Computed values

1. α-Zr2N2S, C_{N}, 1 in 12: HSE06 calculated occupied-unoccupied gap 0.000 eV
2. ScTiPd6 (space group P4/mmm, No. 123): r2SCAN atomic volume 15 Å³/atom
3. RhPdNiAl (space group F-43m, No. 216), neutral Pd_{Al}, 32-atom cell: LDA (remark: doubtful) M_tot per cell 6.551 Bohr magnetons
4. scheelite-type lanthanum arsenate, Ge_{As}, 1 in 4: r²SCANh calculated width of the largest electronic gap close to E_F 5.221 eV, calculated occupied-unoccupied gap 0.000 eV, M_tot per cell 1 Bohr magnetons, maximum atom-resolved spin moment 0.186 Bohr magnetons
5. MgFe6P4 (space group P-6m2, No. 187), neutral V_{Fe} (4-fold site), 33-atom cell, from the pure elements: HSE06 (remark: doubtful: it includes the strain energy of another functional's geometry) formation energy 0.2 eV
6. Hf6PtGe2 (space group P31m), Au substituting for Pt, 1 in 6: PBEsol DOS near E_F (about ±0.4 eV) 0.827 states/eV per atom
7. LaScTi2O6 (space group R3, No. 146): r2SCAN atomic volume 12 Å³/atom
8. K2Na2HgAs2(11-20) (space group R-3m, No. 166), 10.6 Å film: r2SCAN γ_surf 0.3 J m⁻²
9. Sr8MgIn2(001) (space group Immm, No. 71), 16.1 Å film: r2SCAN WF 2.9 eV
10. SrAuIn (space group Pnma), (100) surface, 15.3 Å film: r2SCAN WF 3.8 eV
11. UNi4Zn (space group F-43m, No. 216), Cu_{Ni}, 1 in 16: r2SCAN substitution energy 0.5 eV
12. ScTi2Zn6(10-10) (space group P6/mmm, No. 191), 6.4 Å film: r2SCAN nearest-neighbor distance averaged over all atoms 2.611 Å, distance between the top and bottom atomic planes of the slab 4.551 Å, minimum distance between any two atoms 2.450 Å
13. Pd3SbO8 (space group R-3m, No. 166), neutral H_{i}, 24-atom cell: HSE06 DOS near E_F (about ±0.4 eV) 0.110 states/eV per atom
14. RbLi2F3 (space group I4/mmm, No. 139): optPBE-vdW calculated minimum direct band gap 7.506 eV
15. Co2AgAl4 (space group R3m), Pt substituting for Co (3-fold site), 1 in 8: LDA DOS near E_F (about ±0.4 eV) 0.640 states/eV per atom, spin polarisation near the Fermi level -18.61 %, M_tot per cell 4.237 Bohr magnetons, maximum atom-resolved spin moment 0.810 Bohr magnetons
16. KV2Br3Cl3 (space group Cm, No. 8): LDA total magnetic moment per atom 0.6 μB/atom
17. Sr2Pt4NiSi3 (space group P-4m2), Ga substituting for Si (5-fold site), 1 in 12: r²SCAN+SOC DOS near E_F (about ±0.4 eV) 0.632 states/eV per atom
18. AuCuSeS3(001) (space group P21/m, No. 11), 7.6 Å film: HSE03+SOC (remark: doubtful: it includes the strain energy of another functional's geometry) γ_surf 0.1 J m⁻²
19. SnGe2(001) (space group I41/amd, No. 141), 18.0 Å film, hydrogen-capped: mBEEF ionization energy 4.7 eV
20. Ga2Al3N4P (space group I-4m2): TPSSh calculated width of the largest electronic gap close to E_F 0.519 eV, calculated occupied-unoccupied gap 0.519 eV
21. Ag2ZnSiTe4 (space group I-4, No. 82): DD-r²SCANH calculated width of the largest electronic gap close to E_F 1.642 eV, calculated occupied-unoccupied gap 1.642 eV
22. RbNaCuSb (space group P21/m): PBEsol G_H 9.46 GPa, Hill Young's modulus E_H 25.07 GPa, ω_max(Γ) of the simulation cell 251.9 1/cm, ν_VRH 0.325, polycrystalline P-wave velocity 2.927 km s⁻¹, polycrystalline shear wave velocity 1.489 km s⁻¹
23. Rb2P3 (space group Fmmm), neutral H interstitial, 30-atom cell: r2SCAN M_tot per cell 1 Bohr magnetons, maximum atom-resolved spin moment 0.129 Bohr magnetons
24. Hf3GaC2 (space group P63/mmc, No. 194), neutral Ga_{Hf} (6-fold site), 36-atom cell: r2SCAN DOS near E_F (about ±0.4 eV) 0.231 states/eV per atom
25. CsYbI3(001) (space group Pnma, No. 62), 8.3 Å film: BEEF-vdW (remark: 4f levels left out) calculated minimum direct band gap 3.762 eV
26. CsClF2(010) (space group C2/m, No. 12), 12.1 Å film: HSE06 γ_surf 0.1 J m⁻²
27. Ge6SiC(010) (space group Cm, No. 8), 7.5 Å film: HISS calculated E_g 0.6 eV
28. NbMoSe4 (space group R3m, No. 160): r²SCAN+D3(BJ) lattice constant a 3.383 Å, lattice parameter c 38.27 Å
29. Si4SeS (space group P-1, No. 2): r²SCAN+rVV10 G_H 28.04 GPa, Hill Young's modulus E_H 68.06 GPa, mixing energy relative to Si2Se and Si2S in the Cmcm structure -1.732 meV per atom, ν_VRH 0.214
30. GaBAs2(11-20) (space group P3m1, No. 156), 11.0 Å film: r2SCAN ionization energy 4.8 eV
31. ZnSnSb2 (space group I-42d): r2SCAN lattice constant a 6.322 Å, lattice parameter c 12.63 Å [measured: a = 6.273, c = 12.546 Å (chalcopyrite, 298 K)]
32. Fe4IrCoSi2 (space group P-4m2, No. 115): mBEEF DOS near E_F (about ±0.4 eV) 0.308 states/eV per atom, spin polarisation near the Fermi level 38.75 %, maximum atom-resolved spin moment 2.895 Bohr magnetons